When Sr2Sc2O2S3 (C2/m) is calculated with GGA-PBEsol, the mean electron effective mass is 0.72 electron masses.
We ran HSE on Na₂GeBr₂Cl₂ (#65) and found that its mean electron effective mass is 0.54 electron masses.
We ran HSE on BeAg2TiSe4 (I-4) and found that its mean electron effective mass is 1.01 electron masses.
When K₃RbBeP₂ (#160) is calculated with r2SCAN+D3(BJ)-ATM, the mean electron effective mass is 0.33 electron masses.
We ran HLE17 on MgZnSe2 (Pmn21) and found that its mean electron effective mass is 0.23 electron masses.
When LaInTe₂ (#160) is calculated with r²SCAN, the mean electron effective mass is 0.67 electron masses.
When ZnSb2S (R3m) is calculated with r2SCAN+D3(BJ), the mean electron effective mass is 0.26 electron masses.
When BiAsTa₂O₈ (#2) is calculated with r²SCAN (remark: doubtful), the mean electron effective mass is 1.54 electron masses.